Calculated properties

Formula, Space group, System, Method, ⁶⁹Ga quadrupole coupling constant [MHz], ∫(ρ↑ − ρ↓) dV over the atom's Voronoi cell [electrons]
beta-Ga2O3, C2/m, "Mo-on-Ga substitution, charge +1, spin 1, on the Ga site with 6 O at a mean 2.00 Å, about C1 symmetry, nucleus: Ga with 6 O at 1.92 to 2.12 Å, 3.12 Å from the atom with the most spin", DD-PBE0 on HSE06 geometries, 10.1, 0.008
wurtzite GaN, P63mc, "Mn on Ga's site next to interstitial Li, charge 0, spin 5/2, about Cs symmetry, nucleus: Ga with 4 N at 1.92 to 1.96 Å, 3.18 Å from the atom with the most spin, mean of 2 alike", r2SCAN on HSE06 geometries, -9.42, 0.010